Simulation summary

Formula; Symmetry; Method; Atomic volume [Å^3/atom]
MgZn2Sb2; P-3m1; r²SCAN; 23
MgSc4Zr; P4/mmm; r²SCAN; 24